When Rh2RuTa [P4/mmm] is calculated with r²SCAN, the bulk modulus K is 291 GPa.
We ran r²SCAN+U on Ni6OF11 [P1] and found that its largest spin magnetic moment in an atom-centered sphere is 1.79 μ_B.
When InBi2Se4Cl [C2/m] is calculated with HSE, the theoretical energy gap is 1.69 eV.
When ZrSrF6 [R-3m] is calculated with r²SCAN, the hull distance is 93 meV per atom, the E_coh is 5.67 eV atom⁻¹ and the crystallographic density Dx is 4.29 g/cm³.